DFT results

| Crystal | Symmetry | Functional | Result |
|---|---|---|---|
| PtScSi | #62 | DFT-r2SCAN | density 8.96 g/cm^3; E_hull (compound itself excluded from the hull) -56 meV atom⁻¹; E_coh per atom 6.06 eV atom⁻¹; total DOS at the Fermi energy 0.36 per eV per atom |
| AlMg3La4 | #166 | DFT-r2SCAN | density 4.48 g/cm^3; E_hull (compound itself excluded from the hull) 17 meV atom⁻¹; E_coh per atom 3.25 eV atom⁻¹; total DOS at the Fermi energy 1.09 per eV per atom |
| Ta2HfC2 | #71 | DFT-PBEsol | density 13.93 g/cm^3; E_hull (compound itself excluded from the hull) 55 meV atom⁻¹; total DOS at the Fermi energy 0.29 per eV per atom |
| Hg4MgTe5 | #119 | r2SCAN+rVV10 | density 7.05 g/cm^3; E_hull (compound itself excluded from the hull) 7 meV atom⁻¹; E_coh per atom 2.04 eV atom⁻¹ |